According to PBEsol on HSE06 geometries, vanadium (V, which isn't a vacancy) on Ge's site in diamond-cubic Ge (space group Fd-3m) (at the measured lattice, charge -1, spin 1, about Td symmetry, nucleus: Ge with 4 Ge at 2.45 Å, 8.0 Å from the atom with the most spin, mean of 12 alike) (remark: the isotropic part lacks core polarization) has an isotropic ⁷³Ge hyperfine coupling a of 0.46 MHz and an axial ⁷³Ge hyperfine coupling b (A∥ = a + 2b) of 0.06 MHz.
According to r2SCAN on HSE06 geometries, an arsenic-for-germanium substitution (AsGe) in rutile germanium dioxide (space group P42/mnm, #136) (charge 0, spin 1/2, about D2h symmetry, nucleus: Ge with 6 O at 1.86 to 1.91 Å, 3.45 Å from the atom with the most spin, mean of 4 alike) (remark: this charge is never the stable one; the isotropic part lacks core polarization) has an isotropic ⁷³Ge hyperfine coupling a of -22.3 MHz and an axial ⁷³Ge hyperfine coupling b (A∥ = a + 2b) of -0.23 MHz.
According to hybrid DFT (HSE06), the hydrogen-gallium pair (H_i–Ga_Si) in zinc-blende Si0.5Ge0.5 (an ordered alloy, charge -1, spin 1/2, about Cs symmetry, nucleus: Ge with 1 H at 1.72 Å, 2 Si at 2.36 Å and 1 Ga at 2.40 Å, 3.29 Å from the atom with the most spin) (remark: this charge is never the stable one; probably depends on the cell's size; the isotropic part lacks core polarization) has an isotropic ⁷³Ge hyperfine coupling a of -28.7 MHz and an axial ⁷³Ge hyperfine coupling b (A∥ = a + 2b) of -8.88 MHz.
According to PBEsol on HSE06 geometries, the nitrogen-germanium pair (NO–GeY) in cubic yttrium oxide (charge +3, spin 1/2, on the Y site with 6 O at a mean 2.28 Å, about C1 symmetry, nucleus: Ge with 4 O at 1.85 to 1.94 Å and 1 N at 1.90 Å, part of the defect, 1.9 Å from the atom with the most spin) (remark: the isotropic part lacks core polarization) has an isotropic ⁷³Ge hyperfine coupling a of 22.2 MHz and an axial ⁷³Ge hyperfine coupling b (A∥ = a + 2b) of 0.38 MHz.